Task: estimate the r2SCAN meta-GGA result for In₃Se₂S₂ in C2/m.
Answer: E_form -0.68 eV atom⁻¹

Q: What does r²SCAN+rVV10 give for K₂V₃Te₆ in C2/m?
A: The E_form is -0.73 eV atom⁻¹.